DFT results

* h-BN in P63/mmc, C on B's site next to interstitial H, at the measured lattice, charge +1, spin 1/2, about C3v symmetry, nucleus: N with 3 B at 1.43 to 1.46 Å, 3.23 Å from the atom with the most spin, mean of 3 alike: PBEsol on HSE06 geometries (remark: this charge is never the stable one) isotropic ¹⁴N hfcc 0.67 MHz, dipolar hyperfine coupling T of ¹⁴N (A∥ = A_iso + 2T) 1.73 MHz, e²Qq/h (¹⁴N) -0.21 MHz, Voronoi spin population of the atom 0.034 electrons
* AlN, lithium–titanium defect pair (Li_Al–Ti_Al), charge +1, spin 1, about C1 symmetry, nucleus: N with 3 Al at 1.89 to 1.90 Å and 1 Li at 2.28 Å, 3.45 Å from the atom with the most spin: DD-PBE0 on HSE06 geometries (remark: the ground state is unsure) isotropic ¹⁴N hfcc 9.92 MHz, dipolar hyperfine coupling T of ¹⁴N (A∥ = A_iso + 2T) 17.0 MHz, e²Qq/h (¹⁴N) 5.41 MHz, Voronoi spin population of the atom 0.730 electrons